First-principles data

Calculations on C on O's site (1.4 Å outside the electrode's outer plane; nearest its centre are C at 0.0 Å, W at 2.1 Å and W at 2.1 Å) in a stack of monoclinic HfO2(010) between tungsten(110) electrodes with PBEsol on r2SCAN geometries (remark: atoms' shifts narrowly missed their lab check; one small model of the interface; atoms move off their sites) yield an initial-state W 4f binding energy shift due to the defect, for a single atom 3.9 Å from the defect centre of -0.09 eV, an initial-state O 1s binding energy shift due to the defect, for a single atom 3.9 Å from the defect centre of 0.02 eV and a change in O 1s binding energy on introducing the defect (initial-state model, 2-atom average at 4.0 Å from the defect centre) of -0.12 eV.